Q: What does HSE06 give for MgTiPd₂Bi₂ (I-42d)?
A: The calculated VBM–CBM gap is 0.2 eV.